Simulation summary

the reaction SiH3SiH2* → SiH3* + SiH2* on Cu(111) was studied in harmonic transition-state theory on rev-vdW-DF2 (remark: this method missed its lab check on barriers), where its 200 °C forward rate constant, log10(k/s⁻¹) equals 11.3, its 300 °C forward rate constant, log10(k/s⁻¹) equals 11.6, its 400 °C forward rate constant, log10(k/s⁻¹) equals 11.8 and its log10 kb (s⁻¹ per site, unit coverages) at 300 °C equals 11.2.
Within harmonic transition-state theory on RPBE//rev-vdW-DF2, Ru(tmm)(CO)* → Ru(CO)* + tmm* on the Ru(10-15) surface (tmm: trimethylenemethane) is found to have a 200 °C forward rate constant, log10(k/s⁻¹) of 6.4, a 300 °C forward rate constant, log10(k/s⁻¹) of 7.7, a 400 °C forward rate constant, log10(k/s⁻¹) of 8.6 and a log10 kb (s⁻¹ per site, unit coverages) at 300 °C of 7.4.
Within harmonic transition-state theory on RPBE//rev-vdW-DF2, the F-transfer step from adsorbed PF2 to the Rh(211) surface, PF2* → PF* + F* is found to have a 200 °C forward rate constant, log10(k/s⁻¹) of 5.9, a 300 °C forward rate constant, log10(k/s⁻¹) of 7.1, a 400 °C forward rate constant, log10(k/s⁻¹) of 8.0 and a log10 kb (s⁻¹ per site, unit coverages) at 300 °C of 2.3.
the reaction CHC* → C2* + H* on Si-terminated PtSi(011) (axes b < a < c) was studied in harmonic transition-state theory on r²SCAN+rVV10//rev-vdW-DF2 (remark: the same calculation in rev-vdW-DF2 missed its lab check on barriers), where its 200 °C forward rate constant, log10(k/s⁻¹) equals -7.3, its 300 °C forward rate constant, log10(k/s⁻¹) equals -3.9, its 400 °C forward rate constant, log10(k/s⁻¹) equals -1.5 and its log10 kb (s⁻¹ per site, unit coverages) at 300 °C equals 2.9.
Within harmonic transition-state theory on r²SCAN+rVV10//rev-vdW-DF2, the reaction NiCp2* → Ni(Cp)* + (Cp)* on Ni-terminated δ-Ni2Si(100) (axes b < a < c) (remark: the same calculation in rev-vdW-DF2 missed its lab check on barriers; DFT didn't follow the whole path; the saddle is mainly another motion than the bond's breaking) is found to have a 200 °C forward rate constant, log10(k/s⁻¹) of 6.3, a 300 °C forward rate constant, log10(k/s⁻¹) of 7.5, a 400 °C forward rate constant, log10(k/s⁻¹) of 8.3, a log10 kb (s⁻¹ per site, unit coverages) at 300 °C of -14.6 and a log10 of the fraction of gas-phase collisions with the surface that lead to reaction at 300 °C of 0.0.
the reaction C2* → 2 C* on Al-terminated Al3Ta(110) was studied in harmonic transition-state theory on rev-vdW-DF2 (remark: this method missed its lab check on barriers; a much lower path may exist), where its 200 °C forward rate constant, log10(k/s⁻¹) equals -10.6, its 300 °C forward rate constant, log10(k/s⁻¹) equals -6.4, its 400 °C forward rate constant, log10(k/s⁻¹) equals -3.5 and its log10 kb (s⁻¹ per site, unit coverages) at 300 °C equals 4.3.
Within harmonic transition-state theory on rev-vdW-DF2, the surface reaction Ni(CO)2_ads → Ni(CO)_ads + CO_ads on NiSi2(111), Si termination (remark: this method missed its lab check on barriers) is found to have a 200 °C forward rate constant, log10(k/s⁻¹) of 4.8, a 300 °C forward rate constant, log10(k/s⁻¹) of 6.2, a 400 °C forward rate constant, log10(k/s⁻¹) of 7.1 and a log10 kb (s⁻¹ per site, unit coverages) at 300 °C of 9.8.
Within harmonic transition-state theory on rev-vdW-DF2, decomposition of adsorbed CCCC to adsorbed CCC and adsorbed atomic carbon on Si-terminated TaSi2(10-12) (remark: this method missed its lab check on barriers; the surface itself rearranges) is found to have a 200 °C forward rate constant, log10(k/s⁻¹) of -3.9, a 300 °C forward rate constant, log10(k/s⁻¹) of -0.9 and a 400 °C forward rate constant, log10(k/s⁻¹) of 1.3.
the reaction Co(tmeda)Cl2* + Al* → Co(tmeda)Cl* + AlCl* on Al/Co-terminated CoAl(110) (tmeda: tetramethylethylenediamine) was studied in harmonic transition-state theory on RPBE//rev-vdW-DF2 (remark: may include the slab's own magnetism; the path may rise further; only an estimate, as no saddle converged; further bonds break past the saddle), where its log10 of the forward rate constant in s⁻¹ at 200 °C, per site at unit coverages equals 5.2, its log10 of the forward rate constant in s⁻¹ at 300 °C, per site at unit coverages equals 6.4 and its log10 of the forward rate constant in s⁻¹ at 400 °C, per site at unit coverages equals 7.2.
the reaction Ir(C2H4)2(acac)* → Ir(C2H4)(acac)* + C2H4* on Ir(211) (acac: acetylacetonate) was studied in harmonic transition-state theory on rev-vdW-DF2 (remark: this method missed its lab check on barriers; it probably has a faster way to split; DFT didn't follow the whole path), where its 200 °C forward rate constant, log10(k/s⁻¹) equals 11.0, its 300 °C forward rate constant, log10(k/s⁻¹) equals 11.5, its 400 °C forward rate constant, log10(k/s⁻¹) equals 11.9, its log10 kb (s⁻¹ per site, unit coverages) at 300 °C equals -11.3 and its log10 of the fraction of gas-phase collisions with the surface that lead to reaction at 300 °C equals 0.0.
CNH* dissociation to CN* + H* on the (110) face of the γ phase of TiAl, Al-terminated was studied in harmonic transition-state theory on rev-vdW-DF2 (remark: this method missed its lab check on barriers), where its 200 °C forward rate constant, log10(k/s⁻¹) equals 4.6, its 300 °C forward rate constant, log10(k/s⁻¹) equals 6.1, its 400 °C forward rate constant, log10(k/s⁻¹) equals 7.2 and its log10 kb (s⁻¹ per site, unit coverages) at 300 °C equals 1.4.
the surface reaction CHCHC_ads → CHC_ads + CH_ads on RuAl(100), Al termination was studied in harmonic transition-state theory on optB88-vdW//rev-vdW-DF2 (remark: the same calculation in rev-vdW-DF2 missed its lab check on barriers), where its 200 °C forward rate constant, log10(k/s⁻¹) equals -5.2, its 300 °C forward rate constant, log10(k/s⁻¹) equals -1.9, its 400 °C forward rate constant, log10(k/s⁻¹) equals 0.4 and its log10 kb (s⁻¹ per site, unit coverages) at 300 °C equals 5.9.
Within harmonic transition-state theory on rev-vdW-DF2, the dissociation of TaNBr3* into TaNBr2* and Br* on N-terminated ε-TaN(10-11) (remark: this method missed its lab check on barriers; no saddle was found on the path) is found to have a 200 °C forward rate constant, log10(k/s⁻¹) of 13.0, a 300 °C forward rate constant, log10(k/s⁻¹) of 13.1, a 400 °C forward rate constant, log10(k/s⁻¹) of 13.1 and a log10 kb (s⁻¹ per site, unit coverages) at 300 °C of 7.2.
bond scission in Mo(NH2)Cl* to give MoCl* and NH2* on a β-Mo2N(001) slab terminated by Mo and N atoms was studied in harmonic transition-state theory on r²SCAN+rVV10//rev-vdW-DF2 (remark: the same calculation in rev-vdW-DF2 missed its lab check on barriers; the program warned about an electronic state), where its 200 °C forward rate constant, log10(k/s⁻¹) equals 1.3, its 300 °C forward rate constant, log10(k/s⁻¹) equals 3.5 and its 400 °C forward rate constant, log10(k/s⁻¹) equals 5.1.
the reaction RuCl4* + SiCl3* → RuCl3* + SiCl4* on Ru/Si-terminated CsCl-type RuSi(110) was studied in harmonic transition-state theory on optB88-vdW//rev-vdW-DF2 (remark: the same calculation in rev-vdW-DF2 missed its lab check on barriers; the barrier may be too low, as DFT didn't follow the whole path; only an estimate, as no saddle converged), where its log10 of the forward rate constant in s⁻¹ at 200 °C, per site at unit coverages equals -1.1, its log10 of the forward rate constant in s⁻¹ at 300 °C, per site at unit coverages equals 1.4, its log10 of the forward rate constant in s⁻¹ at 400 °C, per site at unit coverages equals 3.1 and its log10 kb (s⁻¹ per site, unit coverages) at 300 °C equals 9.5.
Within harmonic transition-state theory on RPBE//rev-vdW-DF2, fluorine loss from adsorbed SiH2F (SiH2F* → SiH2* + F*) on the Si/Ti-terminated C54-TiSi2(131) slab with bulk axes a < b < c is found to have a 200 °C forward rate constant, log10(k/s⁻¹) of 11.7, a 300 °C forward rate constant, log10(k/s⁻¹) of 11.9, a 400 °C forward rate constant, log10(k/s⁻¹) of 12.1 and a log10 kb (s⁻¹ per site, unit coverages) at 300 °C of 6.2.
the IrF5 + AlH3F → IrHF5 + AlH2F reaction with all species adsorbed on Al/Ir-terminated IrAl(110) was studied in harmonic transition-state theory on r²SCAN+rVV10//rev-vdW-DF2 (remark: the same calculation in rev-vdW-DF2 missed its lab check on barriers; only an estimate, as no saddle converged), where its log10 of the forward rate constant in s⁻¹ at 200 °C, per site at unit coverages equals 0.0, its log10 of the forward rate constant in s⁻¹ at 300 °C, per site at unit coverages equals 2.3 and its log10 of the forward rate constant in s⁻¹ at 400 °C, per site at unit coverages equals 3.8.
the reaction Sc(Me-amd)3* → Sc(CH3NC(CH3)NCH2)(Me-amd)2* + H* on Al/Sc-terminated Al3Sc(111) (Me-amd: N,N'-dimethylacetamidinate) was studied in harmonic transition-state theory on RPBE//rev-vdW-DF2 (remark: the reactant is unbound in this method, so this means little), where its 200 °C forward rate constant, log10(k/s⁻¹) equals 2.7, its 300 °C forward rate constant, log10(k/s⁻¹) equals 4.5 and its 400 °C forward rate constant, log10(k/s⁻¹) equals 5.8.
the dissociation of HCN* into CH* and N* on Si-terminated hexagonal MoSi2(10-11) was studied in harmonic transition-state theory on rev-vdW-DF2 (remark: this method missed its lab check on barriers; a much lower path may exist), where its 200 °C forward rate constant, log10(k/s⁻¹) equals -4.3, its 300 °C forward rate constant, log10(k/s⁻¹) equals -1.2, its 400 °C forward rate constant, log10(k/s⁻¹) equals 1.0, its log10 kb (s⁻¹ per site, unit coverages) at 300 °C equals -0.2 and its log10 of the fraction of gas-phase collisions with the surface that lead to reaction at 300 °C equals -1.1.
Within harmonic transition-state theory on r²SCAN+rVV10//rev-vdW-DF2, the reaction Al(CH3CH(CH2)CH3)I2* → Al(CH3CH(CH2)CH3)I* + I* on Al-terminated Al3Ti(110) (remark: the same calculation in rev-vdW-DF2 missed its lab check on barriers; an adsorbate has partly split) is found to have a 200 °C forward rate constant, log10(k/s⁻¹) of 11.8, a 300 °C forward rate constant, log10(k/s⁻¹) of 11.9 and a 400 °C forward rate constant, log10(k/s⁻¹) of 12.0.
AlH3(N(CH3)3)* → AlH2(N(CH3)3)* + H* on Mo(110) was studied in harmonic transition-state theory on r²SCAN+rVV10//rev-vdW-DF2 (remark: the same calculation in rev-vdW-DF2 missed its lab check on barriers; it probably has a faster way to split), where its 200 °C forward rate constant, log10(k/s⁻¹) equals 12.6, its 300 °C forward rate constant, log10(k/s⁻¹) equals 12.7, its 400 °C forward rate constant, log10(k/s⁻¹) equals 12.7, its log10 kb (s⁻¹ per site, unit coverages) at 300 °C equals 10.6 and its log10 of the fraction of gas-phase collisions with the surface that lead to reaction at 300 °C equals 0.0.
Within harmonic transition-state theory on r²SCAN+rVV10//rev-vdW-DF2, the reaction CH3N(a) → CH2N(a) + H(a) on RhSi(011) in the MnP structure with Si termination (axes b < a < c) (remark: the same calculation in rev-vdW-DF2 missed its lab check on barriers) is found to have a 200 °C forward rate constant, log10(k/s⁻¹) of 9.5, a 300 °C forward rate constant, log10(k/s⁻¹) of 10.0, a 400 °C forward rate constant, log10(k/s⁻¹) of 10.4 and a log10 kb (s⁻¹ per site, unit coverages) at 300 °C of 6.8.
the reaction cyclo[C(CH2CH3)(SiCl)CHCHCHCH]* → cyclo[C(CH2CH3)(Si)CHCHCHCH]* + Cl* on Ni/Si-terminated NiSi(010) (axes b < a < c) was studied in harmonic transition-state theory on RPBE//rev-vdW-DF2, where its 200 °C forward rate constant, log10(k/s⁻¹) equals 9.1, its 300 °C forward rate constant, log10(k/s⁻¹) equals 9.7, its 400 °C forward rate constant, log10(k/s⁻¹) equals 10.2 and its log10 kb (s⁻¹ per site, unit coverages) at 300 °C equals 9.5.
Within harmonic transition-state theory on RPBE//rev-vdW-DF2, the surface step Mo(CH3NCH2)(ads) → Mo(ads) + CH3NCH2(ads) on Mo3Si(110) with Si termination is found to have a 200 °C forward rate constant, log10(k/s⁻¹) of 0.6, a 300 °C forward rate constant, log10(k/s⁻¹) of 2.8, a 400 °C forward rate constant, log10(k/s⁻¹) of 4.2 and a log10 kb (s⁻¹ per site, unit coverages) at 300 °C of 8.1.